Simulation summary

cubic gallium arsenide (space group F4̄3m, #216), Bi_As at the As core of the 90° Shockley partial dislocation, Burgers vector 1/6⟨112⟩, line along ⟨110⟩, glide plane (111), core structure: glide set, with the double-period reconstruction, one defect per 16.0 Å of line; HSE06 on r2SCAN geometries (remark: the same calculation in r2SCAN missed its lab check in Si); binding energy to the dislocation (positive = attractive) at a Fermi level 0.25 eV above the VBM: 0.52 eV; binding energy to the dislocation (positive = attractive) at a Fermi level 1.11 eV above the VBM: 0.97 eV
cubic silicon carbide (space group F4̄3m, #216), Mg_Si at the Si core of the 90° Shockley partial dislocation, Burgers vector 1/6⟨112⟩, line along ⟨110⟩, glide plane (111), core structure: glide set, with the double-period reconstruction, one defect per 12.3 Å of line; r²SCAN (remark: this method missed its lab check in Si); dislocation binding energy with the Fermi level at the middle of the band gap, positive if attractive, defect charge -1 in the bulk and 0 at the dislocation core: 2.54 eV; binding energy to the dislocation in charge state +1 (positive = attractive): 3.32 eV; binding energy to the dislocation in charge state 0 (positive = attractive): 2.88 eV; binding energy to the dislocation in charge state -1 (positive = attractive): 1.74 eV; binding energy to the dislocation in charge state -2 (positive = attractive): 1.27 eV
cubic aluminum (space group Fm3̄m, #225), interstitial aluminum atom at the 1/2⟨110⟩ edge dislocation, Burgers vector 1/2⟨110⟩, line along ⟨112⟩, glide plane (111), one defect per 9.8 Å of line; r2SCAN on PBEsol geometries (remark: this method missed its lab check; may not be converged with the cell's size); dislocation binding energy Eb (Eb > 0 means attraction): 2.66 eV
cubic platinum (space group Fm3̄m, #225), C interstitial at the (1/2)⟨110⟩ dislocation of 60° character, Burgers vector 1/2⟨110⟩, line along ⟨110⟩, glide plane (111), one defect per 8.3 Å of line; GGA-PBEsol (remark: the same calculation in r2SCAN missed its lab check in other metals); dislocation binding energy Eb (Eb > 0 means attraction): 1.15 eV
hexagonal zinc oxide (space group P6₃mc, #186), Cd_Zn at an (a+c)-type threading mixed dislocation, Burgers vector 1/3⟨11-23⟩, line along [0001], glide plane (1-100), lowest core structure found, one defect per 10.4 Å of line; dielectric-dependent r2SCAN hybrid on r2SCAN geometries (remark: the same calculation in r2SCAN missed its lab check in Si; may not be converged with the cell's size); binding energy to the dislocation in charge state 0 (positive = attractive): 0.62 eV
Si (space group Fd-3m), interstitial Ti at the Frank partial of vacancy type, Burgers vector 1/3⟨111⟩, line along ⟨110⟩, fault plane (111), core structure: 5/7 ring, with every atom fourfold, one defect per 15.4 Å of line; r²SCAN (remark: this method missed its lab check; an electronic state is unsure); binding energy to the dislocation in charge state +1 (positive = attractive): 0.65 eV; binding energy to the dislocation in charge state 0 (positive = attractive): 1.07 eV
cubic silver (space group Fm3̄m, #225), phosphorus replacing silver at the pure edge (1/2)⟨110⟩ dislocation, Burgers vector 1/2⟨110⟩, line along ⟨112⟩, glide plane (111), one defect per 9.9 Å of line; RPBE on PBEsol geometries (remark: the same calculation in r2SCAN missed its lab check); dislocation binding energy Eb (Eb > 0 means attraction): 0.23 eV
cubic tantalum (space group Im3̄m, #229), Y solute substituting for Ta at the screw dislocation with Burgers vector 1/2⟨111⟩, Burgers vector 1/2⟨111⟩, line along ⟨111⟩, one defect per 8.5 Å of line; r2SCAN on PBEsol geometries (remark: this method missed its lab check); dislocation binding energy Eb (Eb > 0 means attraction): 0.39 eV